We ran PBEsol on HSE06 geometries on a Ge dangling bond (backed by two Ge and one Si) with added F (charge 0; 0.2 Å into the amorphous SiO2 from the interface; nearest its centre are F at 0.9 Å, Ge at 0.9 Å and Si at 2.8 Å) in a stack of SiO2 on relaxed Si0.25Ge0.75(001) (remark: atoms' shifts narrowly missed their lab check; one small model of the interface; the alloy is an ordered stand-in) and found that its defect-induced O 1s BE shift in the initial-state approximation (one atom, 3.5 Å from the defect center) is -0.14 eV, its defect-induced O 1s BE shift in the initial-state approximation (one atom, 3.7 Å from the defect center) is -0.03 eV, its defect-induced O 1s XPS binding energy shift in the initial-state approximation, averaged over 2 atoms located 3.8 Å from the center of the defect is 0.04 eV, its defect-induced Si 2p BE shift in the initial-state approximation (one atom, 3.8 Å from the defect center) is -0.07 eV, its defect-induced Si 2p BE shift in the initial-state approximation (one atom, 3.9 Å from the defect center) is 0.00 eV and its defect-induced O 1s BE shift in the initial-state approximation (one atom, 4.0 Å from the defect center) is -0.03 eV.